* B6N5P in Cm, no. 8, -0.8% biaxial strain in the (001) plane: rev-vdW-DF2 (remark: doubtful) E_strain 2.197 meV atom⁻¹
* NiPdTi2Si4 in Pm, no. 6, +2.25% shear strain between [010] and [001]: GGA-PBEsol E_strain 2.447 meV atom⁻¹, τ_shear 2.466 GPa
* Nb2WMoSe8 in Pmm2, -1.5% uniaxial strain along [001]: r2SCAN+D3(BJ) E_strain 2.583 meV atom⁻¹, uniaxial stress σ (positive in tension) -2.454 GPa
* Al2ScGa3N6 in P31m, no. 157, +1% biaxial strain in the (0001) plane: PET-OMat-S (machine-learned potential) E_strain 2.611 meV atom⁻¹, mean in-plane stress σ∥ (positive = tensile) 3.509 GPa
* ordered ZnSe0.5S0.5 in P-4m2, no. 115, +1% biaxial strain in the (001) plane: GGA-PBE E_strain 0.958 meV atom⁻¹, mean in-plane stress σ∥ (positive = tensile) 0.777 GPa
* Mn2BaSb2 in I4/mmm, no. 139, -2.4% uniaxial strain along [110]: MACE-MPA-0 (machine-learned potential) (remark: not the ground state) E_strain 2.061 meV atom⁻¹, uniaxial stress σ (positive in tension) -1.058 GPa
* BiCuSCl2 in Cmcm, no. 63, -1% uniaxial strain along [100]: PET-OMat-S+D3(BJ) (machine-learned potential) E_strain 0.294 meV atom⁻¹, uniaxial stress σ (positive in tension) -0.422 GPa
* Sn3SiGe2 in Imm2, no. 44, +1% biaxial strain in the (001) plane: r²SCAN E_strain 1.659 meV atom⁻¹, mean in-plane stress σ∥ (positive = tensile) 0.943 GPa